According to DFT (PBE), Mg3BeO4 (Cm) has an average distance between Be and its 4 nearest neighbours of 1.779 Å and an average distance between Mg and its 4 nearest neighbours of 1.973 Å.